First-principles data

Task: estimate the PBEsol+D3(BJ) result for CaCdCl4 [C2/m] (remark: doubtful: it includes the strain energy of another functional's geometry).
Answer: heat of formation -1.9 eV per atom

Task: estimate the PET-MAD-S 1.6 (machine-learned potential) result for MoRuN2 [Pnnm].
Answer: heat of formation 0.0 eV per atom

Q: What does DFT (PBEsol) give for Zn3GaBN4 [Cc]?
A: The heat of formation is -0.2 eV per atom.

Q: What does PET-OMAD-S+D3(BJ) (machine-learned potential) give for CdZn4SSe4 [Imm2]?
A: The heat of formation is -0.6 eV per atom.

Q: What does DFT-LDA give for B3As2Sb [Imm2]?
A: The heat of formation is 0.1 eV per atom.

Q: What does DFT-LDA give for SnSi3 [P2/m] (remark: doubtful: it includes the strain energy of another functional's geometry)?
A: The heat of formation is 0.1 eV per atom.

Q: What does MACE-MPA-0 (machine-learned potential) give for Al3NPAs [Imm2] (remark: doubtful: it relaxed to a cell whose proportions differ from the given one's by over 8%)?
A: The heat of formation is -0.6 eV per atom.

Q: What does DFT (PBE) give for MgZnSi2O6 [Cm]?
A: The heat of formation is -2.4 eV per atom.

Q: What does r2SCAN+D3(BJ) give for HfSnTe3S [Pm]?
A: The heat of formation is -0.7 eV per atom.

Task: estimate the DFT (PBE) result for LaScNb2O8 [I-4].
Answer: heat of formation -3.1 eV per atom

In the lab, TeO2 (P43212) shows a formation enthalpy of -77.1 kcal/mol, or -1.11 eV/atom (298 K).
Q: What does DFT (PBEsol) give for TeO2 [P43212] (remark: doubtful)?
A: The heat of formation is -1.1 eV per atom.

Task: estimate the MS2 result for gamma′-TaCo3 (remark: doubtful: it includes the strain energy of another functional's geometry).
Answer: heat of formation -0.3 eV per atom

Task: estimate the DFT (PBEsol) result for CoCu3 [Pm-3m].
Answer: heat of formation 0.2 eV per atom

Q: What does MACE-MPA-0 (machine-learned potential) give for Y3Sc4N7 [R3m]?
A: The heat of formation is -1.8 eV per atom.

Q: What does DFT (r2SCAN) give for Sr2ZrTiO6 [Fm-3m]?
A: The heat of formation is -3.5 eV per atom.

Task: estimate the PBE+rVV10L result for Ti3InO6 [R3] (remark: doubtful: it includes the strain energy of another functional's geometry).
Answer: heat of formation -2.6 eV per atom

Q: What does PET-OMAD-S (machine-learned potential) give for Mg2Hg2S3Se [R3m]?
A: The heat of formation is -0.8 eV per atom.

Task: estimate the DFT (PBE) result for wilkmanite (Ni3Se4).
Answer: heat of formation -0.3 eV per atom

Task: estimate the PW91 result for Li2BaSi [Pmmn] (remark: doubtful: it includes the strain energy of another functional's geometry).
Answer: heat of formation -0.4 eV per atom

Q: What does MACE-MPA-0+D3(BJ) (machine-learned potential) give for AlTaO4 [C2/m]?
A: The heat of formation is -3.1 eV per atom.

Experiment gives SnO2 (P42/mnm) a formation enthalpy of -580.8 kJ/mol (298 K, combustion calorimetry).
Q: What does PBE+D3(BJ) give for anatase-type SnO2 [I4_1/amd] (remark: doubtful: it includes the strain energy of another functional's geometry)?
A: The heat of formation is -1.6 eV per atom.

Task: estimate the PBE+D3(BJ) result for ScInNb2S4Se4 [Cm].
Answer: heat of formation -0.9 eV per atom

Task: estimate the DFT (r2SCAN) result for TiVSi4 [Amm2].
Answer: heat of formation -0.4 eV per atom

Q: What does WC give for Ag2NiSn [P4/nmm] (remark: doubtful: it includes the strain energy of another functional's geometry)?
A: The heat of formation is 0.0 eV per atom.

Q: What does DFT (PBEsol) give for CdSnAsP [I2_12_12_1]?
A: The heat of formation is -0.1 eV per atom.

Q: What does DFT (PBEsol) give for Ge7C [Cm]?
A: The heat of formation is 0.3 eV per atom.

Measurements on NbS2 (phase not stated) find a formation enthalpy of -356 kJ/mol, or -1.23 eV/atom (298.15 K).
Q: What does PBE+D3(BJ) give for 3R-NbS2 [R3m]?
A: The heat of formation is -1.2 eV per atom.

Q: What does PET-OMat-S (machine-learned potential) give for PbGe5 [P21]?
A: The heat of formation is 0.2 eV per atom.

Task: estimate the DFT (PBEsol) result for GeSiS3O [P1].
Answer: heat of formation -0.9 eV per atom

Q: What does PBE+D3+SOC give for ordered BiI0.75Br0.25 [Cm] (remark: doubtful: it includes the strain energy of another functional's geometry)?
A: The heat of formation is -0.6 eV per atom.

Task: estimate the PET-MAD-S 1.6 (machine-learned potential) result for Ga5AlSbP5 [Cm].
Answer: heat of formation -0.5 eV per atom

Task: estimate the DFT-LDA result for Th5Bi3 [P6_3/mcm] (remark: doubtful: it includes the strain energy of another functional's geometry).
Answer: heat of formation -0.4 eV per atom